Calculated properties

Compound & Space group & Theory & Result \\
\hline
monoclinic FeAsO$_4$ & P2$_1$/c & r2SCAN+U shifted to the HSE06 gap & n(0) 1.90; electronic contribution to the dielectric constant 3.60; real part of the complex refractive index at 589 nm 1.95; optical birefringence (λ → ∞) 0.025; 589 nm birefringence 0.030; Abbe value 22 \\
rhombohedral K$_2$CaMnI$_6$ (potassium calcium manganese iodide) & R-3 & r2SCAN+U+rVV10 shifted to the HSE06 gap & n(0) 1.92; electronic contribution to the dielectric constant 3.70; real part of the complex refractive index at 589 nm 1.98; optical birefringence (λ → ∞) 0.005; 589 nm birefringence 0.004; Abbe value 21 \\
weberite-type Sm$_3$TaO$_7$ & C222$_1$ & r2SCAN shifted to the HSE06 gap & n(0) 2.01; electronic contribution to the dielectric constant 4.04; real part of the complex refractive index at 589 nm 2.05; optical birefringence (λ → ∞) 0.047; 589 nm birefringence 0.052; Abbe value 39 \\
monoclinic sodium magnesium uranium sulfide (Na2Mg2US6) & C2/m & r2SCAN shifted to the HSE06 gap & n(0) 2.31; electronic contribution to the dielectric constant 5.35; real part of the complex refractive index at 589 nm 2.52; optical birefringence (λ → ∞) 0.187; 589 nm birefringence 0.292; direct optical absorption onset E$_{onset}$ at 1 μm⁻¹ 2.63 eV \\
tetragonal Ba$_3$Bi$_2$O$_6$ (barium bismuth oxide) & I4/mmm & r2SCAN shifted to the HSE06 gap & n(0) 2.35; electronic contribution to the dielectric constant 5.50; real part of the complex refractive index at 589 nm 2.51; optical birefringence (λ → ∞) 0.115; 589 nm birefringence 0.287; direct optical absorption onset E$_{onset}$ at 1 μm⁻¹ 1.70 eV \\
triclinic C$_{15}$H$_{10}$F$_6$S$_2$ & P-1 & r2SCAN+rVV10 shifted to the HSE06 gap & n(0) 1.75; electronic contribution to the dielectric constant 3.05; real part of the complex refractive index at 589 nm 1.80; optical birefringence (λ → ∞) 0.195; 589 nm birefringence 0.223; Abbe value 19 \\
triclinic LiCr$_2$TiO$_6$ (lithium chromium titanium oxide) & P1 & r2SCAN+U shifted to the HSE06 gap & n(0) 2.50; electronic contribution to the dielectric constant 6.24; real part of the complex refractive index at 589 nm 3.76; optical birefringence (λ → ∞) 0.475; 589 nm birefringence 2.373; direct optical absorption onset E$_{onset}$ at 1 μm⁻¹ 2.07 eV \\
AuScSnS3 & Cmcm & r2SCAN shifted to the HSE06 gap & n(0) 3.29; electronic contribution to the dielectric constant 10.8; real part of the complex refractive index at 589 nm 4.57; optical birefringence (λ → ∞) 0.253; 589 nm birefringence 1.501; direct optical absorption onset E$_{onset}$ at 1 μm⁻¹ 1.75 eV \\